Sc5Rh4Cu (P4/mmm), on the lattice of Sc5Co4Cu
functional: DFT (r2SCAN)
calculated energy gap: 0.0 eV

WAu₃ (#59), under uniaxial strain of -0.75% in the [010] direction
functional: hybrid DFT (HSE06)
calculated energy gap: 0.0 eV

LaW2Si2C (P4/mmm)
functional: hybrid DFT (HSE06)
calculated energy gap: 0.0 eV

YRu₂Cd₃ (#191)
functional: HISS
calculated energy gap: 0.0 eV

Zr₂TaVGe₂ (#71)
functional: PBEsol+DMFT
calculated energy gap: 0.0 eV

MgV₂O₂F₈ (#12)
functional: HSE06+D3
calculated energy gap: 5.5 eV

In5GaAs2Sb4 (Pm), +1% uniaxial strain along [010], other dimensions held
functional: hybrid DFT (HSE06)
calculated energy gap: 0.0 eV

CuAgSc2S3Te (Cm)
functional: DFT (r2SCAN)
calculated energy gap: 1.3 eV

Ge₄Sn₂STe₅ (#156)
functional: hybrid DFT (HSE06)
calculated energy gap: 0.4 eV

CaLuSi₂ (#38)
functional: HSEsol
calculated energy gap: 0.0 eV

CoAg₃Al₃ (#160)
functional: DFT (PBEsol)
calculated energy gap: 0.0 eV

Al₆N₄PAs (#156), with the lattice vectors of Ga₆N₄PAs
functional: DFT (PBEsol)
calculated energy gap: 0.0 eV

thortveitite-type scandium pyrogermanate, pressurized to 12 GPa
functional: hybrid DFT (HSE06)
remark: doubtful: two programs disagree under PBEsol
calculated energy gap: 6.7 eV

AgMn₂GaTe₄ (#121), with the lattice vectors of AgCd₂GaTe₄
functional: PBEsol+DMFT
calculated energy gap: 0.7 eV

NbNi₂Cu₃Al₂ (#156)
functional: hybrid DFT (HSE06)
calculated energy gap: 0.0 eV

Cr₃Ge (#225)
functional: hybrid DFT (HSE06)
calculated energy gap: 0.0 eV
lab value: Cr3Ge (A15, Pm-3n): band gap = 0 eV (a metal, no gap)